compound, symmetry, case, theory, remark, result
SiH₃CH₃ on the Si-terminated (110) surface of Mo₃Si, -, -, optB88-vdW//rev-vdW-DF2, the same calculation in rev-vdW-DF2 missed its lab check, "adsorption energy, with more negative values meaning stronger binding -1.30 eV; energy of formation from CH₄(g), SiH₄(g) and H₂(g) -1.06 eV"
gaseous GeMe3(NHMe), -, -, PBE0-D3(BJ), -, "minimum Ge-C distance from the central atom to a ligand 1.944 Å; longest center-to-ligand Ge-C distance 1.956 Å; d(Ge-N), centre to ligand 1.847 Å; q_IAO of the central Ge 1.12 e; Bader charge of the central Ge atom 1.76 e"
an O vacancy near the interface of amorphous HfO2 on amorphous SiO2, -, "2.7 Å into the amorphous HfO2 from interface 1, total charge +1, reaction: H in the O vacancy → the vacancy + H on a nearby anion", HSE06, one path at one site in one model; not checked against measurements, forward activation energy 3.09 eV; backward barrier 0.28 eV; energy change of the reaction (products minus reactants) 2.81 eV
Ti(CH2)Cl3 adsorbed on Al-terminated Al3Ti(110), -, -, RPBE//rev-vdW-DF2, "the same calculation in rev-vdW-DF2 missed its lab check; some starts fell apart, so it may be short-lived", "E_form using solid Ti and CH₄, HCl and H₂ gases as references -3.18 eV"
substitutional fluorine impurity (F_O) in amorphous In-Ga-Zn-O of composition In:Ga:Zn = 1:3:6, -, "O site, pre-defect bonds 1.87/1.95 Å to Ga and 1.99/2.33 Å to Zn, E_F = E_C, vs. ½F₂ and ½O₂", DD-PBE0, a learned potential made the glass; not checked against measurements; one site in one model, formation energy in charge state +1 0.17 eV; formation energy in charge state -1 0.20 eV
cubic boron arsenide, "F4̄3m, no. 216", "V_As–Hᵢ complex, most stable geometry for each charge state", HSE06, not checked against measurements, "relaxation volume for q = +1, E_F at the VBM 3.6 Å3; V_rel (q = +1, E_F = CBM) 2.5 Å3; gradient of formation energy against tensile biaxial strain, (001) plane, charge +1, p-type limit (E_F at VBM) -49 meV/%; strain derivative of the defect formation energy for uniaxial stress along [110] (tensile strain positive), charge state +1, E_F at the VBM, minimum over defect orientations -37 meV/%; max. dE_f/dε over orientations (uniaxial stress ∥ [110], tensile ε > 0, q = +1, E_F = E_VBM) -11 meV/%"
silyl-transfer reaction RuOF₄ + SiH₄ → RuO(SiH₃)F₃ + HF in the gas phase, -, -, r²SCAN-D4//ωB97X-D3(BJ), "not checked against measurements; a species has a lower, rearranged form", heat of reaction ΔH at 298 K -72.3 kJ/mol
gallium arsenide (GaAs), -, "Oᵢ center, at the energy minimum of the migration path", PBEsol, the same calculation in r2SCAN missed its lab check, relaxation volume of the defect with charge 0 12.7 Å3